First-principles data

Compound, Symmetry, System, Method, 1064 nm birefringence, Minimum phase-matchable second-harmonic wavelength λSH [nm]
triclinic KSi2BS6, P1, wavelength: 1064, "crystal optics for second-harmonic generation (r²SCAN's bands, shifted to HSE06's gap)", 0.055, 578
rhombohedral BiAlO3, -, wavelength: 1064, "crystal optics for second-harmonic generation (r²SCAN+rVV10's bands, shifted to HSE06's gap)", 0.054, 604